Simulation summary

[r2SCAN meta-GGA] V2AlC (P63/mmc), Au on C's site: atomic magnetic moment of gold = 0 Bohr magnetons, relaxation volume = 23.9 Å3, shortest gold-vanadium distance = 2.29 Å, shortest gold-aluminum distance = 2.75 Å